crystal, space group, case, theory, remark, result
tetragonal Cu8Si, "I4/mmm, tetragonal", (301) facet, DFT (r2SCAN), "on (301), C next to Cu, O to Si", r2SCAN activation energy for CO2 dissociation from the gas phase 1.082 eV
CeNiCu, C2/m, (20-1) surface, DFT (r2SCAN), "on (20−1), with the saddle 2.03 eV below the gas", r2SCAN activation energy for CO2 dissociation from the gas phase 0.00 eV
orthorhombic SmGaSb2, "C222_1, orthorhombic", (131) facet, DFT (r2SCAN), "on the Ga side of (131), C nearest to Ga, O to Sm", r2SCAN activation energy for CO2 dissociation from the gas phase 0.136 eV
LiCu3Si, Cmcm, (001) surface, DFT (r2SCAN), "on (001), C next to Cu, O to Li and Si", r2SCAN activation energy for CO2 dissociation from the gas phase 0.205 eV
orthorhombic TaZnAl, "Amm2, orthorhombic", (100) facet, DFT (r2SCAN), "on the Ta side of (100), with the saddle 1.81 eV below the gas", r2SCAN activation energy for CO2 dissociation from the gas phase 0.00 eV
orthorhombic Cu2GeSe2S, "Imm2, orthorhombic", (101) facet, DFT (r2SCAN), "on the Cu2Ge side of (101), C next to Cu, O to Ge", "r2SCAN activation energy for CO2 dissociation from the gas phase 1.52 eV; E_ads(dissociated CO2, adjacent fragments, r2SCAN) 1.13 eV"